Calculated properties

We ran r2SCAN on Cu2O3 (copper(III) oxide) (space group Cmmm) and found that its Bader volume averaged over Cu sites is 8.4 Å³ and its Bader volume averaged over O sites is 10.9 Å³.
We ran r²SCAN+rVV10 on C2H5Li2NO6S (space group Pna2_1) and found that its Bader volume averaged over Li sites is 3.0 Å³, its Bader volume averaged over C sites is 6.3 Å³, its Bader volume averaged over O sites is 16.5 Å³, its Bader volume averaged over N sites is 12.0 Å³, its Bader volume averaged over H sites is 3.7 Å³ and its Bader volume averaged over S sites is 3.4 Å³.